DFT results

hexagonal Fe7 Ge4 (P-6m2) by r2SCAN → ρ 7.84 g/cc
La4GeS3 (I4/mmm) by r2SCAN+rVV10 → Drude plasma energy ħΩ_p 3.73 eV, r.m.s. Fermi speed 6.13 ×10⁵ m/s, ρ<sub>0λ</sub> product 22.4 ×10⁻¹⁶ Ω m², ω<sub>p</sub>,min 3.45 eV, ω<sub>p</sub>,max 3.87 eV, ρλ along the most favorable axis 21.1 ×10⁻¹⁶ Ω m²